compound	symmetry	method	remark	bulk modulus B_0 [GPa]
CoMn2V	Fm-3m, #225	PBEsol	doubtful	194